[PBEsol on HSE06 geometries] diamond cubic Si in Fd-3m, B on Si's site next to a vacancy of Si, charge 0, spin 1/2, about Cs symmetry, nucleus: Si with 4 Si at 2.36 Å, 3.81 Å from the atom with the most spin (remark: the isotropic part lacks core polarization): isotropic ²⁹Si hyperfine parameter A_iso = -21.6 MHz, silicon-29 dipolar hyperfine coupling constant (A∥ − A_iso)/2 = -3.87 MHz